Simulation summary

At the r²SCAN level, VMnB4 (P6/mmm) shows a L* (CIELAB colour) of 77, an a* of 1, a CIELAB b* (+ yellow, − blue) of 0.00 and a metric chroma C*<sub>ab</sub> of 1.
According to r²SCAN, Mg5Rh6Ge (Immm) has a L* (CIELAB colour) of 78, an a* of 4, a CIELAB b* (+ yellow, − blue) of 3 and a metric chroma C*<sub>ab</sub> of 5.
According to r²SCAN, Sr<sub>2</sub>PdPt<sub>3</sub>As<sub>4</sub> (P-4m2, #115) has a L* (CIELAB colour) of 74, an a* of 5, a CIELAB b* (+ yellow, − blue) of 19 and a metric chroma C*<sub>ab</sub> of 19.
At the r²SCAN level, CaAg<sub>6</sub>Sn<sub>2</sub> (P4/mmm, #123) shows a L* (CIELAB colour) of 82, an a* of -3, a CIELAB b* (+ yellow, − blue) of 4 and a metric chroma C*<sub>ab</sub> of 5.
According to r²SCAN, Mg<sub>2</sub>Pd<sub>6</sub>BAs (P-1, #2) has a L* (CIELAB colour) of 79, an a* of -2, a CIELAB b* (+ yellow, − blue) of 6 and a metric chroma C*<sub>ab</sub> of 6.
At the r²SCAN level, YNi4ZnAl2 (R-3m) shows a L* (CIELAB colour) of 82, an a* of 0.00, a CIELAB b* (+ yellow, − blue) of 7 and a metric chroma C*<sub>ab</sub> of 7.
At the r²SCAN level, Mn<sub>2</sub>GaC MAX phase shows a L* (CIELAB colour) of 79, an a* of -3, a CIELAB b* (+ yellow, − blue) of 8 and a metric chroma C*<sub>ab</sub> of 9.
At the r²SCAN level, YZrIr<sub>2</sub>Ga<sub>4</sub> (Amm2, #38) shows a L* (CIELAB colour) of 76, an a* of 2, a CIELAB b* (+ yellow, − blue) of 2 and a metric chroma C*<sub>ab</sub> of 3.
According to r²SCAN, MoZn<sub>3</sub> (Pm-3m, #221) has a L* (CIELAB colour) of 71, an a* of 1, a CIELAB b* (+ yellow, − blue) of -8 and a metric chroma C*<sub>ab</sub> of 8.
According to r²SCAN, Mo<sub>3</sub>Ru (Pm-3n, #223) has a L* (CIELAB colour) of 86, an a* of 0.00, a CIELAB b* (+ yellow, − blue) of 2 and a metric chroma C*<sub>ab</sub> of 2.
According to r²SCAN, Ni<sub>2</sub>InP (Pmmn, #59) has a L* (CIELAB colour) of 79, an a* of -2, a CIELAB b* (+ yellow, − blue) of 5 and a metric chroma C*<sub>ab</sub> of 5.
At the r²SCAN level, CuSn4S8 (F-43m) shows a L* (CIELAB colour) of 57, an a* of -1, a CIELAB b* (+ yellow, − blue) of -3 and a metric chroma C*<sub>ab</sub> of 3.